Relaxed structures from a DFT study of these cases:
- a regular As-As bond with added O near the interface of Al2O3 on As-terminated GaAs(001)
- a regular As-As bond near the interface of Al2O3 on As-terminated GaAs(001)

They can include metastable forms and reference structures, such as a clean host or a free molecule. Learned potentials proposed many of the starting structures, and made any amorphous part.

A periodic cell (Al56As56Ga48H4O79, charge +2, net moment 2 μB), relaxed in r2SCAN:
243
Lattice="11.3358 0 0 0 11.3358 0 -0.0883 -0.3394 31.3893" pbc="T T T"
As 10.044 3.924 0.191
As 3.595 3.538 0.269
As 1.101 6.526 0.281
As 0.839 0.393 0.39
H 11.315 5.35 0.411
As 7.488 7.314 0.358
As 10.29 10.016 0.572
As 4.805 10.144 0.743
As 6.507 0.569 0.945
Ga 8.45 5.37 1.563
Ga 11.222 2.456 1.733
Ga 2.665 5.261 1.715
Ga 5.301 2.651 1.772
Ga 11.322 8.041 1.825
Ga 5.825 8.174 1.905
Ga 2.709 11.001 1.913
Ga 8.514 10.906 2.095
As 6.998 3.935 3.037
As 4.17 6.735 3.078
As 1.304 3.851 3.22
As 9.801 6.693 3.196
As 4.066 1.145 3.318
As 9.857 1.149 3.306
As 1.382 9.464 3.265
As 7.08 9.522 3.482
Ga 5.579 5.323 4.527
Ga 8.348 2.559 4.62
Ga 11.215 5.272 4.617
Ga 11.279 10.955 4.646
Ga 2.672 2.519 4.741
Ga 2.797 8.057 4.651
Ga 5.543 11.019 4.699
Ga 8.478 8.047 4.773
As 4.172 3.94 6.035
As 1.327 6.674 6.039
As 1.295 1.039 6.105
As 6.984 1.105 6.06
As 9.783 3.908 6.069
As 6.955 6.665 6.076
As 4.138 9.544 6.066
As 9.875 9.549 6.085
Ga 5.552 2.506 7.47
Ga 11.186 2.454 7.485
Ga 2.737 5.3 7.488
Ga 8.369 5.283 7.512
Ga 5.555 8.126 7.475
Ga 11.273 8.109 7.477
Ga 2.72 10.953 7.503
Ga 8.407 10.975 7.458
As 9.789 1.04 8.916
As 4.144 1.068 8.874
As 1.295 3.872 8.878
As 6.954 3.879 8.927
As 4.139 6.722 8.91
As 9.802 6.724 8.879
As 1.313 9.521 8.913
As 6.973 9.557 8.865
Ga 8.353 2.444 10.329
Ga 2.716 2.467 10.299
Ga 5.548 5.309 10.336
Ga 11.199 5.287 10.287
Ga 2.723 8.123 10.338
Ga 8.362 8.123 10.29
Ga 11.206 10.925 10.307
Ga 5.567 10.991 10.281
As 1.32 1.002 11.68
As 4.13 3.889 11.735
As 9.745 3.903 11.709
As 1.283 6.68 11.719
As 9.732 9.536 11.725
As 4.165 9.573 11.699
As 6.942 1.042 11.767
As 6.967 6.723 11.764
Ga 11.176 2.415 12.991
Ga 11.111 8.048 13.072
Ga 5.551 8.182 13.14
Ga 2.764 10.963 13.136
Ga 5.543 2.495 13.177
Ga 2.701 5.284 13.16
Ga 8.331 5.273 13.216
Ga 8.327 10.929 13.195
As 1.268 3.732 14.416
As 1.227 9.489 14.381
As 9.75 1.103 14.474
As 4.17 1.069 14.624
As 9.814 6.65 14.632
As 4.124 6.797 14.553
As 6.904 3.882 14.69
As 6.904 9.529 14.696
Ga 11.258 11.053 15.758
Ga 11.131 4.968 15.889
Ga 2.645 2.451 16.009
Ga 8.465 2.496 16.048
Ga 5.346 5.274 16.044
Ga 2.481 7.981 15.961
Ga 8.355 8.053 16.047
Ga 5.704 -0.163 16.132
As 2.971 10.251 16.673
As 1.785 5.886 17.088
As 9.88 9.625 17.093
As 1.445 0.704 17.424
As 10.079 3.542 17.491
As 3.607 4.239 17.472
As 6.989 6.593 17.518
As 7.198 1.036 17.598
O 4.546 10.508 17.714
H 6.142 2.113 17.87
H 1.291 6.179 18.493
Al 8.721 5.206 18.591
Al 10.123 9.869 19.44
Al 4.418 10.351 19.452
O 9.786 6.135 19.648
Al 6.458 7.433 19.717
O 10.992 8.351 19.943
O 5.143 8.775 19.964
O 2.702 10.366 20.024
O 5.444 0.358 20.136
O 8.514 10.205 20.076
O 2.804 2.013 20.216
O 8.242 4.373 20.171
O 2.323 7.527 20.183
Al 7.361 0.16 20.347
Al 1.308 9.113 20.323
Al 1.554 0.613 20.361
O 5.54 3.299 20.423
O 0.163 10.68 20.361
O 5.198 6.305 20.456
O 8.322 1.647 20.585
Al 4.515 1.842 20.582
O 0.331 2 20.597
O 0.419 4.664 20.599
Al 1.617 5.951 20.741
Al 4.017 7.611 20.68
Al 7.299 3.107 20.831
O 2.91 4.717 20.794
O 7.824 7.803 20.762
Al 1.607 3.304 20.916
Al 9.954 4.787 20.907
Al 9.674 7.446 20.881
Al 4.657 4.748 21.141
Al 10.061 1.703 21.285
Al 7.955 9.234 21.901
O 9.769 3.307 22.071
O 9.799 6.093 22.142
O 9.701 8.929 22.122
O 1.187 9.112 22.11
O 7.307 10.919 22.132
O 1.855 0.632 22.238
O 4.445 1.746 22.348
O 3.835 7.755 22.417
Al 11.04 10.147 22.363
O 10.238 0.423 22.472
O 1.391 6.406 22.47
O 7.068 2.936 22.602
O 1.551 3.464 22.857
O 4.91 4.564 22.856
O 4.256 10.281 22.902
Al 3.476 0.407 23.003
Al 2.142 7.945 22.988
O 6.75 8.526 23.168
Al 5.007 8.831 23.26
Al 5.505 2.639 23.447
Al 8.636 3.083 23.414
Al 1.41 1.813 23.527
Al 1.372 5.086 23.657
Al 7.576 0.24 23.766
Al 9.588 5.96 23.862
O 8.711 1.56 24.214
O -0.045 10.35 24.168
O 6.074 0.963 24.36
O 8.553 4.535 24.36
Al 10.122 0.419 24.502
O 2.788 1.133 24.478
O 8.81 7.407 24.451
O 0.033 1.824 24.576
Al 4.65 5.08 24.586
O 11.154 5.39 24.608
O 2.809 5.628 24.569
O 8.729 10.423 24.555
O 2.123 8.504 24.65
Al 6.788 7.675 24.824
O 4.981 8.255 24.93
O 4.999 3.342 24.951
O 6.333 5.947 25.027
Al 9.169 8.897 25.346
Al 0.84 9.53 25.39
Al 7.55 4.904 25.825
Al 3.539 9.013 25.802
O 4.298 10.611 25.924
Al 5.658 0.384 25.988
Al 2.901 0.553 26.168
Al 0.046 2.005 26.348
O 7.624 8.519 26.271
O 10.784 8.764 26.28
Al 10.868 5.145 26.424
Al 2.768 6.051 26.355
O 1.964 10.353 26.402
O 10.366 0.541 26.482
O 4.181 5.053 26.488
O 9.038 5.623 26.615
Al 4.77 3.402 26.723
O 4.504 1.528 26.836
O 1.754 1.876 26.819
O 7.034 0.068 26.919
O 10.677 3.49 26.936
O 1.167 5.642 26.944
O 6.609 3.848 26.962
O 3.206 7.694 26.96
Al 7.756 8.398 27.999
Al 11.162 8.703 28.097
Al 10.369 0.345 28.251
O 3.79 3.156 28.428
Al 8.875 5.645 28.393
O 7.474 6.733 28.523
Al 6.979 0.134 28.635
Al 1.787 2.378 28.562
O 9.454 8.62 28.611
Al 4.484 1.398 28.742
O 11.22 1.804 28.739
Al 6.864 3.568 28.725
O 10.588 5.514 28.68
O 1.076 7.63 28.683
O 0.224 10.364 28.66
Al 2.996 7.718 28.755
Al 10.598 3.562 28.941
O 8.558 3.984 28.895
Al 1.084 5.755 28.88
O 5.177 -0.24 28.987
O 6.281 1.931 28.997
O 8.844 0.054 29.108
O 2.696 0.899 29.082
O 1.106 3.913 29.111
O 2.943 5.911 29.09
O 7.165 9.549 29.223
O 4.88 7.804 29.283
O 5.705 4.851 29.398
O 2.963 9.439 29.373
Al 3.938 4.496 29.637
Al 1.776 10.759 29.554
Al 6.127 6.568 29.745
Al 4.77 9.556 29.739
Al 8.854 9.765 29.931
H 6.8 0.394 30.877

A periodic cell (Al56As56Ga48H4O79), relaxed in r2SCAN:
243
Lattice="11.3358 0 0 0 11.3358 0 -0.0883 -0.3394 31.3893" pbc="T T T"
As 9.608 3.459 0.074
As 3.625 3.54 0.269
As 1.118 6.541 0.281
As 7.513 7.291 0.338
As 0.855 0.397 0.386
H 0.045 5.483 0.486
As 10.303 10.02 0.562
As 4.83 10.146 0.74
As 6.535 0.583 0.933
Ga 8.541 5.267 1.423
Ga 11.133 2.507 1.657
Ga 2.676 5.264 1.709
Ga 5.344 2.669 1.773
Ga 0.005 8.054 1.828
Ga 5.858 8.163 1.889
Ga 2.723 11.005 1.902
Ga 8.539 10.927 2.09
As 7.033 3.959 3.03
As 4.194 6.732 3.074
As 9.801 6.668 3.141
As 1.283 3.842 3.174
As 9.893 1.147 3.316
As 4.084 1.154 3.302
As 1.397 9.476 3.27
As 7.1 9.526 3.465
Ga 5.6 5.313 4.52
Ga 8.36 2.553 4.603
Ga 11.224 5.278 4.584
Ga 2.813 8.056 4.642
Ga 2.662 2.524 4.706
Ga 8.496 8.027 4.736
Ga 5.556 11.019 4.686
Ga 11.286 10.954 4.657
As 4.17 3.936 6.021
As 1.336 6.67 6.03
As 1.312 1.042 6.104
As 6.995 1.104 6.056
As 9.798 3.911 6.056
As 6.971 6.668 6.069
As 4.154 9.545 6.062
As 9.878 9.532 6.079
Ga 5.555 2.505 7.461
Ga 11.197 2.459 7.479
Ga 2.747 5.298 7.482
Ga 8.385 5.283 7.504
Ga 5.573 8.13 7.472
Ga 11.281 8.105 7.471
Ga 2.735 10.956 7.503
Ga 8.414 10.969 7.456
As 9.801 1.041 8.913
As 4.157 1.068 8.88
As 1.305 3.872 8.88
As 6.964 3.879 8.919
As 4.152 6.725 8.906
As 9.813 6.725 8.881
As 1.321 9.52 8.908
As 6.983 9.558 8.877
Ga 8.364 2.449 10.332
Ga 2.725 2.464 10.307
Ga 5.565 5.315 10.335
Ga 11.209 5.288 10.289
Ga 2.731 8.123 10.338
Ga 8.377 8.126 10.304
Ga 11.216 10.923 10.314
Ga 5.574 10.992 10.301
As 1.324 1.002 11.691
As 4.142 3.897 11.732
As 9.751 3.918 11.713
As 1.296 6.676 11.722
As 9.748 9.537 11.743
As 4.152 9.576 11.71
As 6.962 1.044 11.774
As 6.975 6.728 11.775
Ga 11.17 2.419 12.996
Ga 11.133 8.04 13.09
Ga 5.55 8.194 13.149
Ga 5.559 2.509 13.175
Ga 2.713 5.281 13.173
Ga 8.356 5.298 13.245
Ga 8.346 10.941 13.225
Ga 2.749 10.956 13.174
As 1.288 3.716 14.425
As 1.219 9.467 14.436
As 9.801 1.096 14.495
As 4.205 1.074 14.611
As 4.132 6.791 14.567
As 6.931 3.881 14.695
As 9.837 6.667 14.672
As 6.929 9.498 14.692
Ga 11.209 10.958 15.848
Ga 11.147 4.954 15.894
Ga 2.671 2.42 16.014
Ga 2.502 7.965 16.01
Ga 8.473 2.466 16.063
Ga 5.379 5.275 16.05
Ga 8.458 8.14 16.125
Ga 5.744 11.156 16.117
As 3.044 10.231 16.642
As 1.806 5.851 17.104
As 9.44 10.075 17.158
As 1.491 0.652 17.423
As 10.078 3.542 17.5
As 3.644 4.212 17.471
As 7.012 6.618 17.51
As 7.131 1.091 17.632
O 4.587 10.475 17.729
H 6.01 2.159 17.806
H 1.309 6.116 18.518
Al 8.717 5.209 18.591
Al 10.102 9.861 19.392
Al 4.416 10.341 19.456
O 9.791 6.127 19.653
Al 6.461 7.424 19.712
O 10.981 8.35 19.922
O 5.147 8.771 19.978
O 2.698 10.349 20.024
O 5.422 0.351 20.155
O 2.798 2.014 20.216
O 8.238 4.373 20.177
O 2.32 7.523 20.179
O 8.501 10.187 20.152
Al 7.349 0.167 20.337
Al 1.544 0.605 20.331
Al 1.293 9.109 20.313
O 5.538 3.299 20.435
O 0.151 10.67 20.363
O 5.191 6.299 20.452
O 8.321 1.647 20.598
Al 4.508 1.843 20.579
O 0.324 1.995 20.594
O 0.417 4.655 20.604
Al 1.615 5.944 20.727
Al 4.014 7.607 20.675
Al 7.296 3.106 20.835
O 2.908 4.71 20.792
O 7.824 7.786 20.764
Al 1.603 3.296 20.915
Al 9.951 4.783 20.908
Al 9.671 7.444 20.879
Al 4.653 4.747 21.143
Al 10.056 1.698 21.286
Al 7.964 9.26 21.864
O 9.768 3.304 22.076
O 9.8 6.088 22.143
O 9.703 8.914 22.131
O 1.18 9.101 22.101
O 7.281 10.935 22.143
O 1.853 0.629 22.225
O 4.439 1.751 22.349
Al 11.034 10.142 22.343
O 3.834 7.753 22.412
O 10.23 0.418 22.471
O 1.396 6.399 22.461
O 7.064 2.946 22.611
O 1.55 3.459 22.855
O 4.904 4.579 22.86
O 4.246 10.278 22.912
Al 3.47 0.406 22.993
Al 2.14 7.941 22.978
O 6.754 8.531 23.156
Al 5.012 8.831 23.249
Al 8.635 3.085 23.42
Al 1.406 1.804 23.518
Al 5.5 2.635 23.453
Al 1.372 5.083 23.651
Al 7.569 0.243 23.77
Al 9.59 5.961 23.863
O 8.708 1.56 24.215
O -0.048 10.343 24.154
O 6.069 0.971 24.367
O 8.557 4.537 24.37
O 8.807 7.405 24.449
Al 10.121 0.414 24.494
O 2.782 1.126 24.471
O 0.03 1.811 24.563
Al 4.646 5.085 24.593
O 11.159 5.393 24.599
O 2.798 5.625 24.577
O 2.119 8.502 24.64
O 8.726 10.426 24.555
Al 6.795 7.676 24.81
O 4.976 3.342 24.948
O 4.981 8.25 24.919
O 6.341 5.948 25.031
Al 9.168 8.898 25.338
Al 0.837 9.529 25.379
Al 7.561 4.912 25.843
Al 3.537 9.009 25.789
O 4.295 10.606 25.921
Al 5.648 0.384 25.99
Al 2.894 0.554 26.165
Al 0.034 2.009 26.337
O 7.621 8.527 26.259
O 10.782 8.766 26.272
Al 10.869 5.118 26.414
Al 2.755 6.043 26.368
O 1.96 10.351 26.389
O 10.368 0.535 26.475
O 4.181 5.062 26.486
O 9.059 5.644 26.619
Al 4.764 3.405 26.725
O 4.49 1.526 26.828
O 1.745 1.874 26.812
O 7.025 0.066 26.917
O 10.666 3.48 26.9
O 6.599 3.848 26.953
O 1.152 5.636 26.958
O 3.196 7.694 26.951
Al 7.752 8.406 27.988
Al 11.159 8.707 28.091
Al 10.368 0.351 28.248
O 3.799 3.165 28.415
Al 8.886 5.659 28.4
O 7.467 6.741 28.5
Al 6.973 0.144 28.635
Al 1.738 2.366 28.561
O 9.45 8.62 28.602
Al 4.471 1.406 28.739
O 11.224 1.805 28.74
Al 6.849 3.577 28.729
O 1.07 7.634 28.674
Al 2.988 7.72 28.748
O 0.223 10.367 28.651
O 10.581 5.503 28.756
O 8.522 4.018 28.871
Al 1.07 5.751 28.904
O 5.168 -0.235 28.984
O 6.267 1.935 28.981
O 8.841 0.043 29.088
O 2.685 0.904 29.073
Al 10.576 3.56 29.141
O 2.937 5.912 29.07
O 1.106 3.908 29.153
O 7.157 9.552 29.216
O 4.874 7.807 29.274
O 5.691 4.865 29.385
O 2.96 9.441 29.366
Al 3.93 4.499 29.63
Al 1.771 10.76 29.561
Al 6.131 6.576 29.735
Al 4.768 9.559 29.737
Al 8.849 9.764 29.929
H 6.83 0.411 30.866

A periodic cell (Al56As56Ga48H4O79), relaxed in r2SCAN:
243
Lattice="11.3358 0 0 0 11.3358 0 -0.0883 -0.3394 31.3893" pbc="T T T"
As 9.555 3.462 0.239
As 3.609 3.572 0.304
As 1.145 6.602 0.314
As 7.506 7.341 0.348
As 0.843 0.435 0.393
H 0.075 5.548 0.551
As 10.295 10.059 0.582
As 4.826 10.186 0.742
As 6.535 0.626 0.93
Ga 8.534 5.356 1.494
Ga 11.166 2.552 1.744
Ga 2.706 5.33 1.73
Ga 5.354 2.721 1.778
Ga 0.025 8.123 1.851
Ga 5.868 8.228 1.907
Ga 2.732 11.067 1.904
Ga 8.545 10.989 2.098
As 7.033 4.02 3.056
As 4.215 6.802 3.099
As 1.316 3.922 3.209
As 9.826 6.748 3.175
As 4.098 1.213 3.312
As 1.416 9.553 3.289
As 9.902 1.19 3.354
As 7.114 9.594 3.481
Ga 5.622 5.39 4.542
Ga 8.385 2.632 4.619
Ga 11.254 5.361 4.609
Ga 2.697 2.599 4.723
Ga 2.843 8.147 4.654
Ga 11.313 11.026 4.685
Ga 5.578 11.095 4.696
Ga 8.52 8.111 4.757
As 4.198 4.02 6.037
As 1.366 6.772 6.041
As 1.331 1.139 6.12
As 7.016 1.187 6.063
As 9.825 3.995 6.068
As 6.999 6.75 6.085
As 4.183 9.632 6.084
As 9.906 9.614 6.099
Ga 5.591 2.599 7.469
Ga 11.231 2.57 7.503
Ga 2.793 5.415 7.479
Ga 8.425 5.375 7.514
Ga -0.017 8.205 7.49
Ga 5.615 8.22 7.487
Ga 2.765 11.066 7.504
Ga 8.448 11.066 7.455
As 9.822 1.142 8.916
As 4.181 1.181 8.884
As 1.34 4.027 8.875
As 7.003 3.975 8.924
As 4.205 6.816 8.926
As 9.842 6.83 8.89
As 1.364 9.635 8.911
As 7.03 9.657 8.881
Ga 8.384 2.541 10.342
Ga 2.776 2.644 10.28
Ga 11.266 5.445 10.31
Ga 8.418 8.227 10.321
Ga 2.797 8.255 10.328
Ga 11.253 11.042 10.304
Ga 5.606 11.09 10.276
Ga 5.635 5.411 10.359
As 1.359 1.188 11.609
As 9.8 4.032 11.671
As 1.351 6.88 11.735
As 9.81 9.634 11.743
As 4.242 9.665 11.719
As 6.948 1.138 11.772
As 4.208 4.019 11.767
As 7.02 6.842 11.813
Ga 2.864 -0.132 12.999
Ga 11.219 2.573 12.971
Ga 2.796 5.499 13.137
Ga 5.559 2.567 13.247
Ga 8.464 5.408 13.217
Ga 5.593 8.27 13.247
Ga 11.272 8.286 13.18
Ga 8.314 10.974 13.154
As 9.718 1.201 14.33
As 1.394 3.916 14.296
As 1.339 9.971 14.362
As 6.963 4.038 14.635
As 9.991 6.748 14.644
As 4.141 1.116 14.67
As 4.093 6.972 14.722
As 6.983 9.612 14.762
Ga 11.28 0.112 15.78
Ga 8.403 2.488 15.899
Ga 2.614 2.608 15.941
Ga 0.193 5.215 15.911
Ga 2.55 8.586 15.906
Ga 8.556 8.164 16.048
Ga 5.414 5.32 16.105
Ga 5.538 11.094 16.235
As 10.243 9.658 17.071
As 10.228 3.553 17.159
As 0.756 1.733 17.436
As 7.157 1.087 17.523
As 3.908 3.974 17.484
As 2.156 5.748 17.455
As 7.188 6.554 17.482
O 4.441 10.242 17.465
As 0.909 8.268 17.61
H 6.166 2.198 17.837
Al 8.831 5.074 18.603
H 1.348 5.196 18.65
Al 4.318 10.249 19.182
Al 10.011 9.851 19.422
Al 6.407 7.354 19.648
O 9.822 6.001 19.696
O 5.071 8.679 19.833
O 2.647 10.365 19.905
O 5.381 0.249 20.006
O 10.741 8.33 20.014
O 8.378 10.102 20.024
O 8.309 4.175 20.098
Al 1.214 9.003 20.053
O 2.756 1.899 20.227
O 2.288 7.4 20.203
Al 7.256 0.058 20.347
O 0.088 10.641 20.298
O 5.535 3.199 20.435
O 5.164 6.209 20.406
Al 1.535 0.482 20.458
Al 4.484 1.734 20.526
O 8.274 1.511 20.621
Al 3.979 7.53 20.617
O 0.31 1.882 20.726
O 0.389 4.52 20.67
Al 1.602 5.817 20.677
Al 7.29 2.995 20.829
O 2.894 4.577 20.795
O 7.727 7.689 20.76
Al 9.557 7.34 20.901
Al 1.595 3.184 20.957
Al 9.947 4.663 20.966
Al 4.637 4.657 21.126
Al 10.015 1.57 21.336
O 1.131 9.024 21.941
Al 7.853 9.122 21.906
O 9.728 3.189 22.108
O 7.207 10.811 22.127
O 9.685 5.979 22.154
O 9.569 8.797 22.181
O 1.888 0.506 22.277
O 4.465 1.646 22.309
Al 10.961 9.958 22.29
O 1.376 6.307 22.419
O 3.814 7.675 22.362
O 10.151 0.234 22.451
O 7.046 2.895 22.609
O 1.562 3.371 22.892
O 4.877 4.489 22.856
Al 2.09 7.892 22.856
Al 3.518 0.325 23.028
O 4.237 10.174 22.986
O 6.699 8.407 23.181
Al 4.96 8.698 23.266
Al 5.465 2.603 23.426
Al 1.44 1.711 23.521
Al 8.597 2.999 23.452
Al 1.366 5.023 23.628
Al 7.507 0.145 23.759
Al 9.542 5.887 23.874
O 11.191 10.135 24.113
O 8.677 1.444 24.181
Al 10.073 0.257 24.418
O 6.02 0.888 24.358
O 8.542 4.449 24.406
O 2.821 1.084 24.49
O 0.026 1.589 24.482
O 11.144 5.371 24.548
O 8.758 7.313 24.485
Al 4.624 5.015 24.606
O 2.773 5.532 24.586
O 2.085 8.406 24.554
O 8.648 10.326 24.553
Al 6.758 7.59 24.85
O 4.932 8.134 24.938
O 4.992 3.28 24.957
O 6.327 5.86 25.054
Al 9.139 8.818 25.344
Al 0.796 9.39 25.335
Al 3.479 8.933 25.759
Al 7.557 4.838 25.876
Al 5.61 0.314 25.993
O 4.269 10.517 25.955
Al 2.866 0.461 26.17
Al -0.006 1.88 26.227
Al 10.858 5.013 26.323
O 7.591 8.453 26.285
O 10.749 8.68 26.287
O 1.924 10.245 26.318
Al 2.714 5.964 26.372
O 10.327 0.434 26.474
O 4.156 4.997 26.49
O 10.654 3.371 26.635
Al 4.759 3.345 26.736
O 9.074 5.561 26.658
O 4.449 1.458 26.828
O 1.668 1.74 26.828
O 6.991 0.018 26.922
O 3.125 7.63 26.939
O 6.59 3.794 26.989
O 1.096 5.556 26.968
Al 7.741 8.344 28.013
Al 11.132 8.681 28.098
Al 10.307 0.327 28.25
O 3.848 3.129 28.416
Al 8.887 5.565 28.433
O 7.477 6.675 28.533
Al 6.933 0.098 28.637
Al 1.583 2.273 28.561
O 9.429 8.595 28.631
Al 4.431 1.369 28.734
O 1.022 7.577 28.675
Al 2.941 7.67 28.741
O 0.199 10.35 28.659
O 11.1 1.81 28.794
Al 6.821 3.522 28.766
O 8.5 3.939 28.943
O 10.551 5.397 28.909
Al 1.03 5.683 28.89
O 5.123 -0.278 28.986
O 6.242 1.876 28.999
O 2.895 5.856 29.049
O 8.792 0 29.107
O 2.632 0.883 29.094
O 1.085 3.837 29.215
O 7.117 9.497 29.227
O 4.838 7.755 29.286
Al 10.54 3.532 29.431
O 5.681 4.832 29.425
O 2.923 9.393 29.375
Al 3.911 4.46 29.619
Al 1.742 10.721 29.583
Al 4.74 9.513 29.736
Al 6.119 6.542 29.754
Al 8.808 9.724 29.954
H 6.827 0.448 30.865

A periodic cell (Al56As56Ga48H4O79, charge -2), relaxed in r2SCAN:
243
Lattice="11.3358 0 0 0 11.3358 0 -0.0883 -0.3394 31.3893" pbc="T T T"
As 9.578 3.444 0.222
As 3.633 3.557 0.282
As 1.168 6.583 0.312
As 7.514 7.304 0.328
As 0.861 0.404 0.392
H 0.099 5.526 0.532
As 10.306 10.027 0.56
As 4.844 10.15 0.732
As 6.553 0.593 0.925
Ga 8.549 5.321 1.492
Ga 11.185 2.516 1.732
Ga 2.723 5.294 1.732
Ga 5.372 2.693 1.771
Ga 0.043 8.087 1.855
Ga 5.889 8.188 1.902
Ga 2.753 11.028 1.901
Ga 8.567 10.95 2.096
As 7.061 3.975 3.057
As 4.245 6.754 3.099
As 1.341 3.873 3.208
As 9.848 6.704 3.174
As 4.127 1.171 3.307
As 1.446 9.509 3.288
As 9.931 1.148 3.35
As 7.142 9.547 3.476
Ga 8.417 2.584 4.633
Ga 5.654 5.34 4.557
Ga 11.282 5.312 4.62
Ga 2.73 2.55 4.734
Ga 2.877 8.096 4.663
Ga 0.009 10.98 4.694
Ga 5.608 11.045 4.707
Ga 8.548 8.064 4.768
As 4.239 3.961 6.046
As 1.406 6.714 6.046
As 1.378 1.073 6.127
As 7.056 1.127 6.07
As 9.863 3.939 6.081
As 7.04 6.692 6.095
As 4.228 9.566 6.094
As 9.947 9.557 6.105
Ga 5.635 2.533 7.493
Ga 11.283 2.505 7.519
Ga 8.468 5.321 7.546
Ga 2.836 5.356 7.501
Ga 0.025 8.144 7.513
Ga 5.664 8.154 7.523
Ga 2.806 10.986 7.531
Ga 8.49 11.002 7.481
As 4.235 1.094 8.891
As 9.886 1.067 8.926
As 7.053 3.904 8.942
As 1.391 3.955 8.885
As 4.25 6.746 8.949
As 9.899 6.768 8.914
As 1.41 9.553 8.944
As 7.097 9.58 8.91
Ga 2.829 2.553 10.291
Ga -0.01 5.375 10.345
Ga 5.655 10.999 10.311
Ga 8.467 2.479 10.36
Ga 5.678 5.331 10.401
Ga 2.837 8.162 10.39
Ga 8.503 8.167 10.391
Ga 11.3 10.962 10.357
As 1.404 1.122 11.632
As 9.868 3.963 11.708
As 4.295 9.579 11.746
As 7.056 1.045 11.757
As 4.251 3.899 11.771
As 1.432 6.731 11.789
As 7.093 6.757 11.823
As 9.923 9.544 11.843
Ga 11.29 2.514 13.039
Ga 2.881 11.108 13.031
Ga 5.694 2.496 13.211
Ga 2.892 5.349 13.247
Ga 8.4 10.924 13.223
Ga 8.525 5.339 13.277
Ga 5.576 8.074 13.28
Ga 0.086 8.152 13.299
As 9.728 1.232 14.421
As 1.422 3.786 14.454
As 1.475 9.841 14.461
As 4.271 1.061 14.595
As 7.014 3.957 14.672
As 10.057 6.65 14.721
As 4.026 6.913 14.728
As 7.013 9.493 14.731
Ga -0.027 0.018 15.7
Ga 2.788 2.447 16.003
Ga 5.369 5.305 15.97
Ga 8.485 2.554 16.074
Ga 0.14 5.041 16.104
Ga 8.572 8.084 16.075
Ga 5.596 11.005 16.155
Ga 2.428 10.087 16.777
As 10.191 9.654 17.07
As 1.456 0.921 17.394
As 2.196 5.873 17.382
As 10.119 3.573 17.522
As 3.922 4.013 17.477
As 7.045 6.628 17.457
O 4.314 10.23 17.459
As 7.118 0.998 17.552
As 0.947 8.405 17.657
H 6.075 2.069 17.83
Al 8.689 5.191 18.567
H 1.439 5.443 18.694
Al 4.29 10.286 19.229
Al 9.986 9.861 19.402
Al 6.371 7.396 19.627
O 9.721 6.09 19.676
O 5.048 8.736 19.851
O 5.32 0.293 19.983
O 2.649 10.388 19.959
O 8.172 4.32 20.139
O 10.681 8.374 20.093
Al 1.163 9.033 20.056
O 8.364 10.144 20.051
Al 7.234 0.132 20.236
O 2.721 1.983 20.21
O 2.27 7.458 20.228
Al 1.484 0.553 20.288
O 0.031 10.684 20.306
O 5.486 3.237 20.428
O 5.128 6.256 20.403
Al 4.434 1.786 20.498
O 8.232 1.588 20.566
O 0.263 1.944 20.628
Al 1.557 5.869 20.616
Al 3.955 7.575 20.619
O 0.333 4.586 20.655
Al 7.238 3.061 20.815
O 2.847 4.63 20.786
O 7.665 7.753 20.767
Al 1.537 3.242 20.905
Al 9.878 4.725 20.89
Al 9.483 7.385 20.918
Al 4.589 4.698 21.094
Al 9.98 1.63 21.253
O 1.096 9.078 21.946
Al 7.817 9.223 21.852
O 9.683 3.236 22.054
O 9.646 6.014 22.139
O 7.151 10.9 22.079
O 1.815 0.568 22.197
O 9.506 8.865 22.224
Al 10.921 10.025 22.226
O 4.423 1.661 22.286
O 10.109 0.317 22.415
O 1.339 6.352 22.392
O 3.796 7.717 22.365
O 7 2.916 22.598
O 4.837 4.522 22.829
Al 2.058 7.929 22.82
Al 3.424 0.352 22.95
O 1.506 3.408 22.855
O 4.16 10.211 23.042
O 6.673 8.495 23.18
Al 4.932 8.751 23.258
Al 5.421 2.612 23.403
Al 8.566 3.039 23.403
Al 1.377 1.746 23.46
Al 1.329 5.058 23.575
Al 7.473 0.205 23.71
Al 9.513 5.916 23.847
O 11.159 10.208 24.076
O 8.64 1.501 24.168
Al 10.035 0.316 24.355
O 5.995 0.928 24.352
O 2.755 1.101 24.44
O 8.518 4.477 24.385
O -0.017 1.648 24.462
O 11.114 5.391 24.527
O 8.724 7.333 24.477
O 2.046 8.426 24.534
O 8.611 10.391 24.53
Al 4.588 5.043 24.566
O 2.735 5.551 24.557
Al 6.732 7.629 24.821
O 4.945 3.308 24.93
O 4.904 8.164 24.928
O 6.298 5.894 25.032
Al 9.109 8.869 25.284
Al 0.763 9.437 25.279
Al 3.443 8.965 25.727
Al 7.529 4.87 25.845
Al 5.589 0.335 25.973
O 4.24 10.545 25.96
Al 2.837 0.487 26.119
Al -0.025 1.91 26.203
O 10.723 8.722 26.243
Al 10.836 5.031 26.291
Al 2.681 5.996 26.328
O 7.571 8.498 26.258
O 1.891 10.273 26.282
O 10.308 0.478 26.475
O 4.119 5.026 26.468
O 9.056 5.571 26.645
Al 4.725 3.373 26.704
O 10.656 3.399 26.67
O 4.43 1.488 26.805
O 1.652 1.765 26.804
O 6.961 0.042 26.919
O 1.068 5.59 26.948
O 3.097 7.657 26.914
O 6.561 3.821 26.961
Al 7.736 8.369 27.979
Al 11.121 8.711 28.049
Al 10.304 0.358 28.24
O 3.808 3.148 28.394
Al 8.874 5.578 28.419
Al 1.591 2.3 28.534
O 7.467 6.7 28.507
Al 6.919 0.117 28.63
O 9.424 8.616 28.599
O 0.19 10.371 28.639
Al 4.414 1.386 28.707
Al 6.796 3.545 28.734
O 1.001 7.603 28.655
Al 2.925 7.689 28.713
O 11.11 1.825 28.809
O 8.469 3.961 28.936
O 10.534 5.415 28.916
Al 1.012 5.709 28.865
O 5.112 -0.257 28.99
O 6.219 1.901 28.982
O 2.877 5.882 29.039
O 8.786 0.022 29.097
O 2.621 0.898 29.073
O 1.085 3.863 29.191
O 7.116 9.513 29.208
O 4.832 7.771 29.26
Al 10.55 3.547 29.413
O 5.654 4.854 29.39
O 2.915 9.409 29.355
Al 3.888 4.478 29.599
Al 1.732 10.738 29.561
Al 6.111 6.557 29.727
Al 4.729 9.525 29.72
Al 8.81 9.739 29.928
H 6.851 0.409 30.859
